Simulation summary

Calculations on the (10$\bar{1}$1) facet of Co$_{3}$Fe$_{2}$ in R$\bar{3}$m (d$_{slab}$ = 8.5 Å) with DFT-PBEsol (remark: not the ground state) yield a mean distance to the nearest neighbour of 2.397 Å, a distance between the film's outermost nuclei of 7.884 Å and a shortest distance between two atoms of 2.354 Å.
With HISS, we obtain for a freestanding sheet of CoSb$_{2}$O$_{3}$Br$_{2}$ (remark: not the ground state) an electron affinity of 3.3 eV.
With HSE12s, we obtain for Zr substituting for Hf (15-fold site) in Hf2TiPd4As4 in P1 (1 in 6) a computed gap between filled and empty levels of 0.000 eV.
With DFT-PBEsol, we obtain for a nickel atom occupying a platinum lattice site (NiPt) in SnPt$_{2}$Y$_{2}$ in P4/mbm (substituted fraction x = 1/12) a lattice constant a of 7.597 Å, a lattice constant c of 3.677 Å, a mean distance from the doped site to its 9 nearest neighbours of 2.860 Å and a change in volume per atom of -0.764 %.
Calculations on Co$_{4}$Fe in P$\bar{3}$m1 with DFT-PBEsol yield a transverse speed of sound in a polycrystal of 3.001 km/s and an elastic Debye temperature of 457.2 K.
With DFT-r2SCAN, we obtain for the (010) surface of La5YSb6 in C2/m (20.4 Å film) a surface energy of 1.0 J/m².
With SCAN+rVV10, we obtain for a neutral vacant barium site (VBa) in IrBaNaH$_{6}$ in F$\bar{4}$3m (supercell size: 72 atoms, reference: pure elements) (remark: doubtful: it includes the strain energy of another functional's geometry) a defect formation energy of 8.9 eV.
Calculations on a neutral vacant scandium site (VSc) (5-fold site) in Sc$_{8}$P$_{3}$Te$_{3}$S in R$\bar{3}$m (supercell size: 30 atoms, reference: pure elements) with SCAN+rVV10 (remark: doubtful: it includes the strain energy of another functional's geometry) yield a defect formation energy of 2.2 eV.